polar orthorhombic (Pca21) Hf0.5Zr0.5O2 with Sr on 3.12% of the cation sites and compensating vacancies on 1.56% of the O sites, (111) film at +1% biaxial strain, one quasi-random Zr16Hf15SrO63 cell, single domain, axis 1 the long one and 3 along the polarization as counted from fluorite
functional: r2SCAN+rVV10
remark: not checked against measurements
piezoelectric constant d33,f of a clamped film (along its normal): -1.99 pm/V

wz-AlN with a cation-site Lu concentration of 16.7%, (0001) film at -1% biaxial strain, one quasi-random Al40Lu8N48 cell, single domain
functional: PBEsol
remark: the same calculation in r2SCAN+rVV10 missed its lab check
piezoelectric constant d33,f of a clamped film (along its normal): 5.75 pm/V

polar orthorhombic (Pca21) HfO2 with Gd on 6.25% of the cation sites and compensating vacancies on 1.56% of the O sites, (001) film at 0% biaxial strain, one quasi-random Hf30Gd2O63 cell, single domain, axis 1 the long one and 3 along the polarization as counted from fluorite
functional: r²SCAN
remark: not checked against measurements
piezoelectric constant d33,f of a clamped film (along its normal): -3.32 pm/V

wurtzite GaN with 16.7% Zn and 16.7% Zr on the cation sublattice, (0001) film at -2% biaxial strain, one quasi-random Ga32Zn8Zr8N48 cell, single domain
functional: r²SCAN
remark: the same calculation in r2SCAN+rVV10 missed its lab check
piezoelectric constant d33,f of a clamped film (along its normal): 3.52 pm/V

wurtzite AlN with Ca on 16.7% of the cation sites and Zr on 16.7% of the cation sites, (0001) film at 0% biaxial strain, one quasi-random Al32Ca8Zr8N48 cell, single domain
functional: PBEsol
remark: the same calculation in r2SCAN+rVV10 missed its lab check
piezoelectric constant d33,f of a clamped film (along its normal): 9.60 pm/V

polar orthorhombic (Pca21) ZrO2 with Er on 6.25% of the cation sites and compensating vacancies on 1.56% of the O sites, (111) film at -2% biaxial strain, one quasi-random Zr30Er2O63 cell, single domain, axis 1 the long one and 3 along the polarization as counted from fluorite
functional: LDA
remark: not checked against measurements
piezoelectric constant d33,f of a clamped film (along its normal): -3.36 pm/V

wurtzite GaN with 8.33% Ca and 8.33% Hf on the cation sublattice, (0001) film at 0% biaxial strain, one quasi-random Ga40Ca4Hf4N48 cell, single domain
functional: r²SCAN
remark: the same calculation in r2SCAN+rVV10 missed its lab check
piezoelectric constant d33,f of a clamped film (along its normal): 3.56 pm/V

polar orthorhombic (Pca21) ZrO2 with Y on 12.5% of the cation sites and compensating vacancies on 3.12% of the O sites, (111) film at 0% biaxial strain, one quasi-random Zr28Y4O62 cell, single domain, axis 1 the long one and 3 along the polarization as counted from fluorite
functional: LDA
remark: not checked against measurements; a more distorted form of the stress-free polar phase is lower
piezoelectric constant d33,f of a clamped film (along its normal): 0.86 pm/V

polar orthorhombic (Pca21) ZrO2 with Nd on 6.25% of the cation sites and compensating vacancies on 1.56% of the O sites, (001) film at +2% biaxial strain, one quasi-random Zr30Nd2O63 cell, single domain, axis 1 the long one and 3 along the polarization as counted from fluorite
functional: r2SCAN+rVV10
remark: not checked against measurements
piezoelectric constant d33,f of a clamped film (along its normal): -7.02 pm/V

12.5 cat% Al-doped polar orthorhombic HfO2 (Pca21) with charge-compensating vacancies on 3.12% of the oxygen sites and dopants sequentially filling neighboring cation layers perpendicular to the c axis, stress-free, Hf28Al4O62 cell, single domain, axis 1 the long one and 3 along the polarization as counted from fluorite
functional: PBEsol
remark: not checked against measurements
piezoelectric constant d33,f of a clamped film (along c): -3.14 pm/V

wz-AlN with a cation-site Y concentration of 33.3%, (0001) film at +3% biaxial strain, one quasi-random Al32Y16N48 cell, single domain
functional: r²SCAN
remark: the same calculation in r2SCAN+rVV10 missed its lab check
piezoelectric constant d33,f of a clamped film (along its normal): 12.45 pm/V

polar orthorhombic (Pca21) ZrO2 with Ti on 6.25% of the cation sites, (001) film at -1% biaxial strain, one quasi-random Zr30Ti2O64 cell, single domain, axis 1 the long one and 3 along the polarization as counted from fluorite
functional: LDA
remark: not checked against measurements
piezoelectric constant d33,f of a clamped film (along its normal): -3.98 pm/V

wz-Al0.67Sc0.33N with a cation-site B concentration of 16.7%, (0001) film at 0% biaxial strain, one quasi-random Al24Sc16B8N48 cell, single domain
functional: LDA
remark: the same calculation in r2SCAN+rVV10 missed its lab check
piezoelectric constant d33,f of a clamped film (along its normal): 15.41 pm/V

polar orthorhombic (Pca21) ZrO2 with Al on 6.25% of the cation sites and compensating vacancies on 1.56% of the O sites, (001) film at +1% biaxial strain, one quasi-random Zr30Al2O63 cell, single domain, axis 1 the long one and 3 along the polarization as counted from fluorite
functional: r2SCAN+rVV10
remark: not checked against measurements
piezoelectric constant d33,f of a clamped film (along its normal): -3.84 pm/V

polar orthorhombic (Pca21) Hf0.5Zr0.5O2 with Y on 6.25% of the cation sites and compensating vacancies on 1.56% of the O sites, (001) film at -1% biaxial strain, one quasi-random Hf15Zr15Y2O63 cell, single domain, axis 1 the long one and 3 along the polarization as counted from fluorite
functional: r2SCAN+rVV10
remark: not checked against measurements
piezoelectric constant d33,f of a clamped film (along its normal): -2.98 pm/V

Al/W co-substituted Pca2₁ ZrO2 (Al on 6.25% of cation sites, W on 3.12% of cation sites), stress-free, one quasi-random Zr29Al2WO64 cell, single domain, axis 1 the long one and 3 along the polarization as counted from fluorite
functional: r²SCAN
remark: not checked against measurements
piezoelectric constant d33,f of a clamped film (along c): -5.97 pm/V

P6_3mc ZnO, (0001) film at +1% biaxial strain, single domain
functional: LDA
remark: not checked against measurements; may be wrong, to judge by measurements
piezoelectric constant d33,f of a clamped film (along its normal): 6.64 pm/V

wurtzite AlN with 8.33% Zn and 8.33% Zr on the cation sublattice, (0001) film at +2% biaxial strain, one quasi-random Al40Zn4Zr4N48 cell, single domain
functional: PBEsol
remark: the same calculation in r2SCAN+rVV10 missed its lab check
piezoelectric constant d33,f of a clamped film (along its normal): 9.83 pm/V

polar orthorhombic (Pca21) ZrO2 with Ba on 3.12% of the cation sites and compensating vacancies on 1.56% of the O sites, (001) film at -1% biaxial strain, one quasi-random Zr31BaO63 cell, single domain, axis 1 the long one and 3 along the polarization as counted from fluorite
functional: r2SCAN+rVV10
remark: not checked against measurements
piezoelectric constant d33,f of a clamped film (along its normal): -3.69 pm/V

polar orthorhombic (Pca21) Hf0.5Zr0.5O2 with N on 3.12% of the anion sites and compensating vacancies on 1.56% of the O sites, (001) film at +2% biaxial strain, one quasi-random Hf16Zr16O61N2 cell, single domain, axis 1 the long one and 3 along the polarization as counted from fluorite
functional: r²SCAN
remark: not checked against measurements
piezoelectric constant d33,f of a clamped film (along its normal): -4.69 pm/V

Pca2₁ Hf0.5Zr0.5O2 with 18.8% Sn on the cation sites, stress-free, one quasi-random Hf13Zr13Sn6O64 cell, single domain, axis 1 the long one and 3 along the polarization as counted from fluorite
functional: HSE06
remark: not checked against measurements
piezoelectric constant d33,f of a clamped film (along c): -8.32 pm/V

Pca2₁ HfO2 with 6.25% Ti on the cation sites, (001) film at +1% biaxial strain, one quasi-random Hf30Ti2O64 cell, single domain, axis 1 the long one and 3 along the polarization as counted from fluorite
functional: LDA
remark: not checked against measurements
piezoelectric constant d33,f of a clamped film (along its normal): -5.12 pm/V

polar orthorhombic (Pca21) HfO2 with Sc on 6.25% of the cation sites and compensating vacancies on 1.56% of the O sites, (111) film at +3% biaxial strain, one quasi-random Hf30Sc2O63 cell, single domain, axis 1 the long one and 3 along the polarization as counted from fluorite
functional: PBEsol
remark: not checked against measurements; functionals disagree widely
piezoelectric constant d33,f of a clamped film (along its normal): 2.09 pm/V

Pca2₁ Hf0.5Zr0.5O2 with 6.25% Ge on the cation sites, (001) film at -2% biaxial strain, one quasi-random Hf15Zr15Ge2O64 cell, single domain, axis 1 the long one and 3 along the polarization as counted from fluorite
functional: PBEsol
remark: not checked against measurements
piezoelectric constant d33,f of a clamped film (along its normal): -2.64 pm/V